First-principles data

[r²SCAN+rVV10] SiH(NMe2)3 adsorbed on bare α-quartz SiO2(0001), closed by siloxane bridges, intact molecule, surface coverage 0.70 nm^-2: energy cost of deforming the surface to its adsorbed geometry = 0.00 eV, deformation energy of the adsorbate = 0.03 eV, adsorbate-surface interaction energy E_int at the adsorbed geometry = -0.57 eV, nonlocal vdW term of the adsorption energy = -0.43 eV
[r²SCAN+rVV10] a-SiCN:H (21 at.% H, Si₄₆N₃₂C₂₆H₂₈), one HF molecule, at the minimum-energy site of one simulation cell, centre 2.26 Å from the closest atom of the guest-free glass, closest contact H···N = 1.64 Å (remark: not checked against measurements; the glass is a bond-switching model; for the intact gas, which may also react with the glass): incorporation energy E_inc (free-gas reference, negative means bound) = -0.71 eV, zero-point correction to the dissolution energy = 0.06 eV
[HSE06] bixbyite indium oxide (space group Ia3̄, no. 206), Mg_In-Vac_In, charge -1, spin 1/2, on the In site with 6 O at a mean 2.18 Å and the In site with 6 O at a mean 2.19 Å, about C1 symmetry, nucleus: In with 6 O at 2.09 to 2.49 Å, 3.33 Å from the atom with the most spin (remark: the isotropic part lacks core polarization): A(¹¹⁵In) principal value (smallest in magnitude) = -29.5 MHz, intermediate-magnitude principal value of the ¹¹⁵In hyperfine tensor = -32.2 MHz, ¹¹⁵In HFC tensor principal value of greatest magnitude = -33.2 MHz
[HSE06 ΔSCF on r²SCAN geometries] amorphous mixed oxide of indium, gallium and zinc in the atomic proportions 1:3:6, O atom (neighbours Ga at 1.83 Å (which has 4 O), Ga at 1.85 Å (4 O), Ga at 2.05 Å (6 O)), defect-free quenched configuration #3 (remark: not checked against measurements; a learned potential made the glass): O 1s XPS binding energy shift vs. the mean over O atoms in the defect-free film = 0.46 eV
[PBEsol] wurtzite Al₀.₇₅Sc₀.₂₅N alloyed with La at 8.33% of the cation sites, zero stress, one Al₃₂Sc₁₂La₄N₄₈ special quasirandom structure (SQS), single-domain (remark: the same calculation in r2SCAN+rVV10 missed its lab check): piezoelectric charge constant d33 = 20.1 pm/V, piezoelectric charge constant d31 = -7.7 pm/V, piezoelectric charge constant d15 = -5.8 pm/V, film piezoelectric modulus d33,f under substrate clamping, along c = 11.58 pm/V
[ωB97X-D3(BJ)] gaseous Sn(dmamp)2, name: bis(1-dimethylamino-2-methyl-2-propoxo)tin: Hirshfeld atomic charge of Sn = 0.27 e, least positive Hirshfeld charge on one 1-dimethylamino-2-methyl-2-propoxo ligand = -0.14 e, most positive Hirshfeld charge on one 1-dimethylamino-2-methyl-2-propoxo ligand = -0.13 e
[LAK on r²SCAN geometries] amorphous In-Ga-Zn oxide (In:Ga:Zn = 4:2:3), In atom (neighbours O at 2.09, 2.09, 2.12, 2.17 and 2.20 Å; nearest metal In at 3.05 Å; 2.41 Å from the defect) at interstitial H (charge +1; as a hydroxyl; nearest metals Zn at 2.4 Å, In at 2.4 Å, In at 2.7 Å, In at 2.8 Å and In at 3.0 Å) (remark: such values missed their lab check, which had only other elements; a learned potential made the glass): ¹¹⁵In quadrupole coupling C_Q (eQV_zz/h) = 257 MHz, quadrupolar asymmetry parameter η_Q = 0.27
[rev-vdW-DF2] an adlayer of acac on Ni/Si-terminated NiSi(111), 1.16 nm² cell, acac: acetylacetonate (remark: not checked against measurements): coverage-dependent average formation energy per adsorbate, θ = 1.7 nm⁻², relative to CH₄, H₂O and H₂ in the gas phase = 3.32 eV, coverage-dependent average formation energy per adsorbate, θ = 2.6 nm⁻², relative to CH₄, H₂O and H₂ in the gas phase = 3.29 eV, coverage-dependent average formation energy per adsorbate, θ = 4.3 nm⁻², relative to CH₄, H₂O and H₂ in the gas phase = 4.39 eV
[ωB97M-V/SMD//B3LYP-D4 with no outer waters] the aqueous conversion of [Cu(C2H7NO)(H2O)4]²⁺ (octahedral, doublet, ligand bound by 1 alcohol OH and 1 amine N, protonated at coordinated alcohol O) to [Cu(C2H7NO)(H2O)5]²⁺ (octahedral, doublet, ligand bound by 1 amine N, protonated at alcohol O), balanced by liquid water; ligand, in any protonation state: ethanolamine (remark: not checked against measurements): standard-state Gibbs free energy change (25 °C) = 21.4 kJ mol⁻¹
[optB88-vdW//r²SCAN+rVV10] 2×1-reconstructed Si(100) with both atoms of each dimer terminated by one H apiece, reaction Si-H* + SiH2I2 → Si-I* + SiH3I, in-plane cell area 1.18 nm² (remark: not checked against measurements): ΔE, separated reactants → adsorbed products = -0.65 eV, ΔE_r for non-interacting reactants going to non-interacting products = -0.31 eV, reaction energy for desorption of the gaseous product = 0.34 eV
[LAK with a full core hole on r²SCAN geometries] amorphous InGaZnO4 of low density (5.24 g/cm³), O atom (neighbours Ga at 1.89 Å (which has 4 O), In at 2.03 Å (4 O), Zn at 2.09 Å (4 O); 2.01 Å from the defect) at an O vacancy (charge 0; the missing O was bonded to 1 In, 2 Ga and 1 Zn; nearest metals Zn at 1.7 Å, Ga at 1.8 Å, Ga at 1.9 Å, In at 2.5 Å and Zn at 3.7 Å), 1 eV broadening, energy scale calibrated to ZnO's measured peak (remark: such values missed their lab check; a learned potential made the glass): leading-edge position of the O K-edge XAS at σ_abs = 0.25 Mb = 530.64 eV, absorption-weighted mean photon energy ⟨E⟩ at the O K edge from 528 to 548 eV = 538.47 eV, oxygen K-edge absorption peak energy (1st of 3 peaks) = 532.1 eV, O K-edge photoabsorption peak location (no. 2 of 3) = 536.1 eV, energy position of peak 3 of 3 in the O K-edge absorption spectrum = 538.3 eV
[HSE06 (partly with r²SCAN force constants) + T-matrix and Boltzmann transport] cubic diamond (carbon), Sc_C center, q = -1, n_def = 1 × 10²⁰ cm⁻³, no scattering by free carriers (remark: the same calculation in r2SCAN missed its lab check on dopants that give free carriers; may not be converged in the phonon mesh; from a small supercell, whose images affect the defect strongly): LTC at room temperature with the defect modelled solely by its mass difference ΔM = 847 W/m-K, κ_lat at room temperature with the defect modeled as a pure force-constant perturbation = 551 W/m-K
[ωB97X-D3(BJ)] gaseous TaCl3Br2, name: dibromotrichlorotantalum: Hirshfeld atomic charge of Ta = 0.55 e, minimum Hirshfeld charge on a single Cl atom = -0.16 e, maximum Hirshfeld atomic charge q_max(Cl) = -0.10 e, q_Hirshfeld per Br atom = -0.07 e
[PBEsol] Zn at the coincidence interface of Rh(111) with Ti-terminated TiN(111), one solute atom per 1.00 nm², matched at 16:13 surface cells, rotated by 13.9°, TiN strained by -0.4% and -0.4% (remark: the same calculation in r2SCAN missed its lab check; an idealized interface, with no sites tried inside the TiN; the conductor would break within itself first): ΔW_sep per solute atom (Rice-Wang), solute on the TiN fracture surface, negative for embrittlement = 0.36 eV
[ωB97X-D3(BJ)] gaseous Ru(allyl)Br⁺, quartet, cation of: (allyl)bromoruthenium (remark: a ground state's spin is unsure): Hirshfeld atomic charge of Ru = 0.68 e, Hirshfeld partial charge on the allyl moiety = 0.37 e, Hirshfeld atomic charge of Br = -0.04 e, Hirshfeld spin on Ru = 2.60, Hirshfeld spin population on the allyl ligand = 0.06, Hirshfeld spin on Br = 0.34
[harmonic transition-state theory on optB88-vdW//rev-vdW-DF2] the reaction Ru(acac)2(CO)2* → Ru(acac)2(CO)* + CO* on Ru(0001) precovered with 5.7 NH per nm², 1.59 nm² cell, acac: acetylacetonate (remark: the same calculation in rev-vdW-DF2 missed its lab check on clean surfaces' barriers; any barrier to entering the layer is left out; may be too fast, as any rise to the separated fragments isn't counted): decadic logarithm of the reactive sticking coefficient at 300 °C in the absence of blocking by the layer = 0.0